First-principles data

r²SCAN predicts that PdCrO2 (space group R-3m) has a volume of 11.2 Å³ per atom.

HSE predicts that CuCdAlS₃ (space group Cm) has a volume of 20.8 Å³ per atom.

HSE predicts that ilmenite-type ZnGeO3 (space group R-3) has a volume of 9.9 Å³ per atom.

r²SCAN predicts that Zr₃Ni₆Al₂ (space group Im3̄m) has a volume of 14.2 Å³ per atom.

r²SCAN predicts that Ho₂Sn₂O₇ pyrochlore has a volume of 12.6 Å³ per atom.

r²SCAN predicts that LaPd₄Sn₁₂ (space group Im3̄) has a volume of 24.8 Å³ per atom.

HSE predicts that Y₂Te₅ (space group Cmcm) has a volume of 30.1 Å³ per atom.

r²SCAN+U predicts that BaCuCdF₇ (space group P2₁/c) has a volume of 13.8 Å³ per atom.